Computed values

Crystal & System & Functional & Remark & ⁶⁷Zn NQCC (C_Q) [MHz] \\
\hline
melt-quenched amorphous InGaZnO$_4$ (quench rate 270 K/ps) & Zn atom (bonded to 4 O; 2.13 Å from the defect) at interstitial H (charge -1; as a hydroxyl; nearest metals Zn at 2.1 Å, Ga at 2.3 Å, Ga at 2.5 Å, In at 2.9 Å and In at 3.2 Å) & LAK on r²SCAN geometries & such values missed their lab check; a learned potential made the glass; metals trap two of the electrons, and in HSE06 such forms are almost never as stable as charge +1; includes a lasting rearrangement of the glass & 26.2 \\